DFT results

1. Hf$_{2}$N$_{2}$Se (P6$_{3}$/mmc): r²SCAN+rVV10 calculated E$_{g}$ 0.93 eV
2. lithium iron dioxide (Fd$\bar{3}$m): r²SCAN+U formation energy ΔE$_{cp}$ relative to the most competing phases 28 meV atom⁻¹
3. tungstia (P4/nmm): r2SCAN meta-GGA formation energy from the elements -2.30 eV per atom [experiment: WO3 (yellow, P21/c): formation enthalpy = -840 kJ/mol (298 K)]
4. ThSiH (Cmcm): phonons alone in r²SCAN, at 300 K electronic mean free path ℓ at T = 300 K calculated with r²SCAN 7.0 nm